formula, symmetry, method, calculated E_gap [eV]
alpha-quartz-type FePO4, P3121, r2SCAN+U, 3.00
CuCdVO4, Cmcm, HSE, 2.31
rhombohedral InScTe3, No. 160, vdW-DF-cx, 0.00
rhombohedral Au3Bi2In, No. 166, HSE06 with spin-orbit coupling, 0.00